Ta2OsC3 in P-62m / r2SCAN meta-GGA / magnetic moment per atom: 0.00 μ_B/atom